| compound | space group | system | functional | electronic permittivity, as AMSET was given it |
|---|---|---|---|---|
| In2Sb4S9 | No. 165 | - | perturbation theory (r2SCAN) | 12.5 |
| Bi6MoO12 | No. 148 | - | perturbation theory (r2SCAN) | 6.6 |
| rhombohedral As2Te3 | - | - | perturbation theory (r2SCAN) | 49.4 |
| BaHgO2 | No. 166 | temperature: 300, bands: hse06, carriers: electrons, doping: 19 | perturbation theory (r2SCAN) | 3.5 |
| Na2ZnSiTe4 | No. 121 | - | perturbation theory (r2SCAN) | 7.7 |
| LuAl3C3 | P63/mmc | - | perturbation theory (r2SCAN) | 9.8 |
| MgCd2Te3 | Imm2 | temperature: 600, bands: hse06, carriers: electrons, doping: 19 | perturbation theory (r2SCAN) | 6.4 |
| BiIn3S6 | P21/m | - | perturbation theory (r2SCAN) | 8.4 |
| LaGaTe2 | R-3m | temperature: 900, bands: hse06, carriers: electrons, doping: 19 | perturbation theory (r2SCAN) | 9.9 |
| AuAsS | No. 29 | - | perturbation theory (r2SCAN) | 13.8 |
| CsKAg2Te2 | P-3m1 | temperature: 300, bands: hse06, carriers: holes, doping: 19 | perturbation theory (r2SCAN) | 6.5 |
| Ag2ZnSiTe3S | No. 8 | - | perturbation theory (r2SCAN) | 8.6 |
| CuHg2AlTe4 | No. 82 | temperature: 600, bands: hse06, carriers: electrons, doping: 19 | perturbation theory (r2SCAN) | 11.4 |
| Cu2MgGeTe4 | No. 121 | temperature: 600, carriers: electrons, doping: 19 | r2SCAN | 12.4 |